DFT results

When the etch step (*Si)2(*SiH)Si(NH2) + H2O(g) + H2O(g) → (*Si)(*SiH)Si(NH2)(OH) + *SiH + H2O(g) (H2O breaking the Si-Si back bond, with a second H2O as the proton's relay) on Si(100)-(2×1) saturated with coadsorbed NH₂ and H (one of each per dimer, NH₂ in a same-side arrangement along the row) (cell area 1.18 nm²) is calculated with transition-state theory on RPBE//r2SCAN+rVV10 (remark: r2SCAN+rVV10 missed its lab check on barriers), the log₁₀[k(25 °C)/s⁻¹] for reaction from the adsorbed complex is -22.1.
When the etch step (*O)3SiBr + HF(g) + H2O(g) → (*O)2SiBrF + *OH + H2O(g) (HF breaking the Si-O back bond, with H2O as the proton's relay) on α-cristobalite SiO₂(101) slab terminated by 4.9 single Si–OH groups per nm² of surface (cell area 1.63 nm²) is calculated with transition-state theory on r2SCAN+rVV10 (remark: this method missed its lab check on barriers; the products lie above the transition state), the log₁₀[k(25 °C)/s⁻¹] for reaction from the adsorbed complex is -11.8, the log₁₀[k(250 °C)/s⁻¹] for reaction from the adsorbed complex is -1.5 and the log₁₀[k(600 °C)/s⁻¹] for reaction from the adsorbed complex is 3.9.
When the reaction BH* → B* + H* (decomposition of an adsorbed fragment; the group's H moves to a surface Ge atom that is bonded to its site) bridging neighbouring atoms of two dimers in one row (Si and Si) on otherwise clean 2×1 surface of fully strained Si₀.₅Ge₀.₅(001) on Si, in-plane strain −2.0% (2.36 nm² supercell) is calculated with transition-state theory on HSE06-D3(BJ)//r2SCAN+rVV10 (remark: r2SCAN+rVV10 missed its lab check on barriers; one random arrangement of the alloy; the reference surface relaxed to a lower form; the surface rearranged as it relaxed), the common logarithm of the reaction rate constant over the barrier (s⁻¹) at T = 400 °C is -2.3, the common logarithm of the reaction rate constant over the barrier (s⁻¹) at T = 600 °C is 1.3, the common logarithm of the reaction rate constant over the barrier (s⁻¹) at T = 800 °C is 3.6 and the common logarithm of the reaction rate constant over the barrier (s⁻¹) at T = 1000 °C is 5.2.